Computed values

As1 Cu1 Ge1 Se1 in R3m, No. 160, neutral Cu-on-As antisite defect (Cu_{As}), 28-atom supercell, referenced to the pure elements | PET-OMat-S (machine-learned potential) | E_f: 1.0 eV
TaMoS₄ (tantalum molybdenum sulfide) in P6̄m2, No. 187, Cl at the S position (Cl_{S}) (next to 3 Mo), site fraction 1/16 | rev-vdW-DF2 | electronic density of states near the Fermi level (within about 0.4 eV): 0.463 states/eV per atom